{"compound": "gas-phase dissociative ionization e⁻ + Si(O)Me2 → Si(O)Me + CH3⁺ + 2 e⁻", "method": "PBE0-D3(BJ)//ωB97X-D3(BJ)", "remark": "not checked against measurements", "thermodynamic threshold energy at 0 K [eV]": 13.52}
{"compound": "gas-phase dissociative electron attachment e⁻ + ZrCp(OH) → Zr(OH) + Cp⁻", "method": "r²SCAN-D4//ωB97X-D3(BJ)", "remark": "not checked against measurements", "thermodynamic threshold energy at 0 K [eV]": 2.94}
{"compound": "the gas-phase ion-pair formation e⁻ + dmbd → CH3C(CH2)C(CH)CH3⁺ (rearranged) + H⁻ + e⁻", "system": "parent molecule: 2,3-dimethyl-1,3-butadiene", "method": "ωB97M-V//ωB97X-D3(BJ)", "remark": "not checked against measurements", "thermodynamic threshold energy at 0 K [eV]": 10.06}
{"compound": "the gas-phase dissociative ionization e⁻ + AcOMe → CH3C(O)OCH2⁺ + H + 2 e⁻", "system": "parent molecule: methyl acetate", "method": "r²SCAN-D4//ωB97X-D3(BJ)", "thermodynamic threshold energy at 0 K [eV]": 11.30}
{"compound": "gas-phase dissociative electron attachment e⁻ + GeCl3(NHtBu) → GeCl3⁻ + NHtBu", "method": "B2GP-PLYP-D3(BJ)//ωB97X-D3(BJ)", "remark": "not checked against measurements", "thermodynamic threshold energy at 0 K [eV]": -0.35}
{"compound": "gas-phase DEA reaction TiClBr₃ + e⁻ → TiClBr₂ + Br⁻", "method": "PBE0-D3(BJ)//ωB97X-D3(BJ)", "remark": "not checked against measurements", "thermodynamic threshold energy at 0 K [eV]": -0.11}
{"compound": "gas-phase dissociative ionization e⁻ + SnCl4(thf) → SnCl4 + THF⁺ + 2 e⁻", "system": "thf: tetrahydrofuran", "method": "r²SCAN-D4//ωB97X-D3(BJ)", "remark": "not checked against measurements", "thermodynamic threshold energy at 0 K [eV]": 9.47}
{"compound": "gas-phase dissociative ionization e⁻ + C6F14 → n-C4F9 + C2F5⁺ + 2 e⁻", "system": "parent molecule: perfluorohexane", "method": "r²SCAN-D4//ωB97X-D3(BJ)", "thermodynamic threshold energy at 0 K [eV]": 12.62}
{"compound": "the gas-phase dissociative electron attachment e⁻ + LaH(OMe)2 → La(OMe)2 + H⁻", "method": "B2GP-PLYP-D3(BJ)//ωB97X-D3(BJ)", "remark": "not checked against measurements", "thermodynamic threshold energy at 0 K [eV]": 2.14}
{"compound": "gas-phase dissociative electron attachment e⁻ + HfEt(NMe2)3 → HfEt(NMe2)2⁻ + NMe2", "method": "r²SCAN-D4//ωB97X-D3(BJ)", "remark": "not checked against measurements", "thermodynamic threshold energy at 0 K [eV]": 3.81}
{"compound": "gas-phase ion-pair formation e⁻ + InCl2(OMe) → InCl(OMe)⁺ + Cl⁻ + e⁻", "method": "r²SCAN-D4//ωB97X-D3(BJ)", "remark": "not checked against measurements", "thermodynamic threshold energy at 0 K [eV]": 7.92}
{"compound": "H-loss channel forming MoHCl₄⁻ in DEA to gaseous MoH₂Cl₄", "method": "ωB97M-V//ωB97X-D3(BJ)", "remark": "not checked against measurements; the neutral has a lower form", "thermodynamic threshold energy at 0 K [eV]": -2.27}
{"compound": "Br-loss channel forming CFI⁻ in DEA to gaseous CFBrI", "method": "PBE0-D3(BJ)//ωB97X-D3(BJ)", "remark": "not checked against measurements", "thermodynamic threshold energy at 0 K [eV]": 0.60}
{"compound": "gas-phase dissociative ionization e⁻ + Se(SiMe3)Cl → Se(SiMe3) + Cl⁺ + 2 e⁻", "method": "r²SCAN-D4//ωB97X-D3(BJ)", "remark": "not checked against measurements", "thermodynamic threshold energy at 0 K [eV]": 15.66}
{"compound": "ionizing electron–Al(OH) collision yielding OH⁺ + Al + 2e in the gas phase", "method": "B2GP-PLYP-D3(BJ)//ωB97X-D3(BJ)", "remark": "not checked against measurements", "thermodynamic threshold energy at 0 K [eV]": 18.51}
{"compound": "the gas-phase dissociative ionization e⁻ + BCl(OEt) → BCl⁺ + OEt + 2 e⁻", "method": "CCSD(T)//ωB97X-D3(BJ)", "remark": "not checked against measurements; a structure keeps a stray imaginary mode", "thermodynamic threshold energy at 0 K [eV]": 14.03}
{"compound": "gas-phase ion-pair formation e⁻ + AsH2(NEtMe) → AsH(NEtMe)⁺ + H⁻ + e⁻", "method": "ωB97M-V//ωB97X-D3(BJ)", "remark": "not checked against measurements", "thermodynamic threshold energy at 0 K [eV]": 8.72}
{"compound": "gas-phase DEA reaction SOI₂ + e⁻ → SI₂ + O⁻", "method": "CCSD(T)//ωB97X-D3(BJ)", "remark": "not checked against measurements", "thermodynamic threshold energy at 0 K [eV]": 2.38}
{"compound": "gas-phase dissociative electron attachment e⁻ + GeMe2F → GeMeF⁻ + CH3", "method": "CCSD(T)//ωB97X-D3(BJ)", "remark": "not checked against measurements", "thermodynamic threshold energy at 0 K [eV]": 1.00}
{"compound": "gas-phase ion-pair formation e⁻ + ZrCpH2 → ZrCpH⁺ + H⁻ + e⁻", "method": "r²SCAN-D4//ωB97X-D3(BJ)", "remark": "not checked against measurements", "thermodynamic threshold energy at 0 K [eV]": 8.20}
{"compound": "ion-pair production in the gas phase (e + SeHCl → SeCl⁺ + H⁻ + e)", "method": "B2GP-PLYP-D3(BJ)//ωB97X-D3(BJ)", "remark": "not checked against measurements", "thermodynamic threshold energy at 0 K [eV]": 11.67}
{"compound": "reaction CoF(g) + e⁻ → Co⁺(g) + F⁻(g) + e⁻", "method": "PBE0-D3(BJ)//ωB97X-D3(BJ)", "remark": "not checked against measurements; a ground state's spin is unsure", "thermodynamic threshold energy at 0 K [eV]": 8.93}
{"compound": "O-loss channel forming SeOCl⁻ in DEA to gaseous SeO₂Cl", "method": "B2GP-PLYP-D3(BJ)//ωB97X-D3(BJ)", "remark": "not checked against measurements; a ground state's spin is unsure", "thermodynamic threshold energy at 0 K [eV]": 0.17}
{"compound": "gas-phase dissociative ionization e⁻ + SnH3(tBu) → SnH3 + tBu⁺ + 2 e⁻", "method": "CCSD(T)//ωB97X-D3(BJ)", "remark": "not checked against measurements", "thermodynamic threshold energy at 0 K [eV]": 9.40}
{"compound": "dissociative electron ionisation of an isolated YCl₃(AsH₃) molecule into YCl₂(AsH₃)⁺, atomic chlorine and 2 outgoing electrons", "method": "B2GP-PLYP-D3(BJ)//ωB97X-D3(BJ)", "remark": "not checked against measurements", "thermodynamic threshold energy at 0 K [eV]": 11.33}
{"compound": "reaction CuCl(g) + e⁻ → Cu⁺(g) + Cl⁻(g) + e⁻", "method": "CCSD(T)//ωB97X-D3(BJ)", "remark": "not checked against measurements", "thermodynamic threshold energy at 0 K [eV]": 7.96}
{"compound": "ion-pair production in the gas phase (e + IrHF₂ → IrHF⁺ + F⁻ + e)", "method": "r²SCAN-D4//ωB97X-D3(BJ)", "remark": "not checked against measurements", "thermodynamic threshold energy at 0 K [eV]": 11.07}
{"compound": "the gas-phase dissociative electron attachment e⁻ + MoOClI → MoOCl⁻ + I", "method": "ωB97M-V//ωB97X-D3(BJ)", "remark": "not checked against measurements; a ground state's spin is unsure", "thermodynamic threshold energy at 0 K [eV]": 1.46}
{"compound": "Cl-loss channel forming SiFClBr⁻ in DEA to gaseous SiFCl₂Br", "method": "ωB97M-V//ωB97X-D3(BJ)", "remark": "not checked against measurements", "thermodynamic threshold energy at 0 K [eV]": 1.80}
{"compound": "gas-phase ion-pair formation e⁻ + GaH2Ph → GaHPh⁺ + H⁻ + e⁻", "method": "B2GP-PLYP-D3(BJ)//ωB97X-D3(BJ)", "remark": "not checked against measurements", "thermodynamic threshold energy at 0 K [eV]": 9.09}
{"compound": "the gas-phase dissociative ionization e⁻ + AlH2(NEtMe2) → AlH(NEtMe2)⁺ + H + 2 e⁻", "method": "ωB97M-V//ωB97X-D3(BJ)", "remark": "not checked against measurements", "thermodynamic threshold energy at 0 K [eV]": 8.51}
{"compound": "gas-phase dissociative ionization e⁻ + Co(CO)(NO)(CNMe) → Co(NO)(CNMe) + CO⁺ + 2 e⁻", "system": "CNMe: methyl isocyanide", "method": "ωB97M-V//ωB97X-D3(BJ)", "remark": "not checked against measurements; spin-contaminated", "thermodynamic threshold energy at 0 K [eV]": 15.42}